Simulation summary

Al2CoRu (P4/mmm, #123), (110) slab, 6.2 Å film; GGA-PBE (remark: doubtful: it includes the strain energy of another functional's geometry); surface energy: 2.2 J/m2
SnNiAg2 (P4/nmm, #129), (100) slab, 6.3 Å film; GGA-PBEsol; mean distance to the nearest neighbour: 2.638 Å; distance between the film's outermost nuclei: 4.463 Å; shortest distance between two atoms: 2.510 Å
GaAlIn2Te4 (P3m1, #156); MACE-MPA-0+D3(BJ) (machine-learned potential); energy of formation: -0.3 eV/atom
LiInO2 (I41/amd), (001) surface, 9.3 Å film; HSE06@PBE; electron affinity: 3.9 eV
IrCo3Si4 (R3), Cu substituting for Ir, 1 in 4; r2SCAN+rVV10; substitution energy: 1.6 eV
TiTaAl4 (Amm2), (010) surface, 5.8 Å film; GGA-PBE (remark: doubtful: it includes the strain energy of another functional's geometry); surface energy: 1.8 J/m2
Al3Ga2As4Sb (Cm, #8); GGA-PBE; calculated gap between filled and empty levels: 0.117 eV
VWS4 (P-6m2, #187), point defect P_S (next to 3 V), 25% P; r²SCAN; density of states within about 0.4 eV of the Fermi level: 0.335 states/eV per atom; spin polarisation near the Fermi level: 14.81 %; net spin moment of the cell: 1.327 μB; largest spin moment on one atom: 1.133 μB